Calculated properties

Task: estimate the r²SCAN result for the neutral Zr vacancy (13-fold site) in trigonal Sn$_2$AuZr$_6$ [#157] (27-atom cell).
Answer: density of states within about 0.4 eV of the Fermi level 0.993 states/eV per atom